BaCaHf2O6 in P4/mmm, #123 was studied in PBE, where its calculated energy gap equals 3.6 eV.
Within HSE06, YScAlN3 in Cm, #8 (+3% axial strain along [010] at fixed cross-section) is found to have a calculated smallest direct gap of 2.072 eV.